DFT results

1. TiVZn4 (P4/mmm): r²SCAN basal-plane resistivity due to electron-phonon scattering at 300 K 13.60 μΩ·cm, phonon-limited resistivity along the c axis at 300 K 23.55 μΩ·cm, e-ph coupling constant 0.319, electron mean free path at 300 K 8.132 nm
2. MoAl (P4/nmm): r²SCAN basal-plane resistivity due to electron-phonon scattering at 300 K 11.87 μΩ·cm, phonon-limited resistivity along the c axis at 300 K 27.54 μΩ·cm, e-ph coupling constant 0.305, electron mean free path at 300 K 9.501 nm
3. Au6ZrSc (#123), using the ScZrRh6 cell parameters: GGA-PBEsol basal-plane resistivity due to electron-phonon scattering at 300 K 43.16 μΩ·cm, phonon-limited resistivity along the c axis at 300 K 38.03 μΩ·cm, e-ph coupling constant 0.513, electron mean free path at 300 K 3.292 nm
4. RuY2Ca (#123): r²SCAN basal-plane resistivity due to electron-phonon scattering at 300 K 14.63 μΩ·cm, phonon-limited resistivity along the c axis at 300 K 9.944 μΩ·cm, e-ph coupling constant 0.120, electron mean free path at 300 K 18.05 nm
5. Cu (Fm-3m), -1% uniaxial strain along [001]: r²SCAN basal-plane resistivity due to electron-phonon scattering at 300 K 1.674 μΩ·cm, phonon-limited resistivity along the c axis at 300 K 1.683 μΩ·cm, e-ph coupling constant 0.126, electron mean free path at 300 K 40.69 nm; vs measured: unstrained Cu (Fm-3m): resistivity 1.67 μΩ cm (pure copper), electron–phonon coupling constant 0.13 (average over Fermi surface); unstrained Cu (fcc, Fm-3m): resistivity 1.7 μΩ cm (298 K)
6. ZnCu6Au (#123): r²SCAN basal-plane resistivity due to electron-phonon scattering at 300 K 3.722 μΩ·cm, phonon-limited resistivity along the c axis at 300 K 3.314 μΩ·cm, e-ph coupling constant 0.185, electron mean free path at 300 K 24.80 nm
7. AlY3N (#221), under biaxial strain of +1.6% in the (111) plane, other dimensions fixed: GGA-PBEsol basal-plane resistivity due to electron-phonon scattering at 300 K 24.92 μΩ·cm, phonon-limited resistivity along the c axis at 300 K 24.58 μΩ·cm, e-ph coupling constant 0.210, electron mean free path at 300 K 9.658 nm
8. Zr2CSb (#166): r²SCAN basal-plane resistivity due to electron-phonon scattering at 300 K 29.64 μΩ·cm, phonon-limited resistivity along the c axis at 300 K 90.33 μΩ·cm, e-ph coupling constant 0.769, electron mean free path at 300 K 3.380 nm